Compound  Space group  Theory  ΔH_f [eV per atom]
LaO  I-43m  r²SCAN+rVV10  -3.0